| formula | symmetry | case | theory | remark | energy of formation [eV] |
|---|---|---|---|---|---|
| Li2TaSbO6 | R3 | neutral interstitial Li (Li(i)), pure-element reservoirs, 40-atom supercell | MACE-MPA-0 (machine-learned potential) | - | -1.1 |
| chromium monosilicide | P2_13 | neutral missing Cr atom (v(Cr)), Cr-rich case, periodic cell with 32 atoms | PW91 | doubtful: it includes the strain energy of another functional's geometry | 1.4 |
| Li15Si4 | I-43d | neutral missing Si atom (v(Si)), Li-rich case, periodic cell with 38 atoms | r2SCAN | doubtful: it includes the strain energy of another functional's geometry | -0.2 |
| Ge3SiO8 | Cmmm | neutral Si antisite on the Ge site (Si(Ge)) (site 1 of 2), pure-element reservoirs, 24-atom supercell | PBE | doubtful | -2.6 |
| chalcopyrite silver indium sulfide | I-42d | neutral missing Ag atom (v(Ag)), pure-element reservoirs, 32-atom supercell | SevenNet-0 (machine-learned potential) | - | 0.8 |
| Ti4In2CN | P-3m1 | neutral Ti vacancy (next to 3 C), 32-atom cell, from the pure elements | PET-OMat-S (machine-learned potential) | - | 4.5 |
| FeGa3 | P42/mnm | neutral Fe vacancy, 32-atom cell, Ga-rich | MACE-MPA-0+D3(BJ) (machine-learned potential) | - | 0.7 |
| Al2SeS | - | neutral Al antisite on the Se site (Al(Se)) in a sheet, pure-element reservoirs, 36-atom supercell | PET-OMat-S (machine-learned potential) | - | 3.8 |
| ScPb2TaO6 | Amm2 | neutral missing O atom (v(O)) (next to 1 Pb, 1 Sc and 1 Ta), pure-element reservoirs, 30-atom supercell | MACE-MPA-0 (machine-learned potential) | - | 5.3 |
| Si3Ge3N8 | R3 | neutral missing N atom (v(N)) (next to 3 Ge), pure-element reservoirs, 28-atom supercell | MACE-MPA-0 (machine-learned potential) | - | 1.7 |
| TaSSe | P6_3mc | neutral H interstitial (H(i)), pure-element reservoirs, 24-atom supercell | PBE+D3(BJ) | - | 0.4 |
| Sc3InGa2N6 | Cm | neutral missing Sc atom (v(Sc)) (site 2 of 3), pure-element reservoirs, 24-atom supercell | r2SCAN+rVV10 | - | 9.3 |